| Crystal | Space group | System | Theory | Result |
|---|---|---|---|---|
| InGa3AlP5 | Cm | - | DFT (PBEsol) | ε∞ (isotropic average) 10.29; long-wavelength refractive index n∞ averaged over polarisation directions 3.208 |
| NaCa2CsCl6 | R3 | - | SCAN | calculated band-gap energy 5.86 eV |
| CuPdAg4 | Pmmm, #47 | - | SevenNet-0 (machine-learned potential) | volume 16.6 Å^3/atom |
| ZrIr7 | Fm-3m, #225 | - | DFT (PBEsol) | volume 14.6 Å^3/atom |
| B2 CaPd | - | - | HSE12 | DOS near EF (about ±0.4 eV) 0.241 states/eV per atom |
| BaCd2O3 | P-3m1, #164 | - | HLE16 | ε∞ (isotropic average) 4.372; long-wavelength refractive index n∞ averaged over polarisation directions 2.091 |
| In2Si2O7 | C2/m | +2% uniaxial strain along [001] | HSE06 hybrid DFT | calculated lowest direct bandgap 4.794 eV; E(ε) − E(0) 2.386 meV atom⁻¹; longitudinal stress in uniaxial tension (+) or compression (−) 3.241 GPa |
| SrNi2As2 | I4/mmm, #139 | biaxially strained by -1.5% in the (100) plane | OFR2 | DOS near EF (about ±0.2 eV) 0.601 states/eV per atom; E(ε) − E(0) 4.231 meV atom⁻¹; mean in-plane stress σ∥ (positive = tensile) -2.326 GPa |